Simulation summary

[DFT-r2SCAN] Ir [Fm-3m], substitutional-interstitial Mn-H pair (Mn on the Ir site), separated by 3.28 Å, 3 host atoms adjacent to both, 6 Ir around H, 108-site supercell: shortest hydrogen-iridium distance = 1.93 Å